First-principles data

Calculations on the titanium molybdenum germanide Ti2MoGe6 (C222) (using the V2MoGe6 cell parameters) with HSE06 yield a calculated energy gap of 0.0 eV. Calculations on W3ReS7Te (P3m1) with r2SCAN yield a calculated energy gap of 0.0 eV. With PBEsol, we obtain for Sn5S2Se2Te (R3m) a cell volume per atom of 26 Å3/atom. Calculations on Ga2S2Te (I41md) (+1% uniaxial strain along [100], other dimensions held) with HSE06 yield a ⟨dNN⟩ of 2.352 Å, a min. Ga–1NN distance of 2.299 Å and a longest Ga bond length in the first coordination shell of 2.566 Å. Calculations on the nickel chromium sulfide Ni2CrS4 (I-42m) with PBEsol+DMFT yield a maximum dynamically screened moment of a d shell in the paramagnetic state of 0.198 μB, a max. instantaneous d moment of 1.867 μB and a quasi-particle mass in units of the bare band mass of 1.355. Calculations on orthorhombic-I ZrO2 (-0.8% (001) biaxial strain) with PBEsol yield an electron band mass of 1.39 m₀. Calculations on Rb2SnSb2 (Ibam) with r2SCAN yield a S-wave velocity of the polycrystalline material of 1.223 km s⁻¹ and a ΘD (elastic) of 115.7 K. Calculations on NbCu3Se3Te (R3m) with LDA yield a calculated energy gap of 1.1 eV.